crystal; system; functional; widest Cl–B–N angle [°]
gaseous BCl3(py)⁺; doublet, cation of: trichloro(pyridine)boron; ωB97X-D3(BJ); 116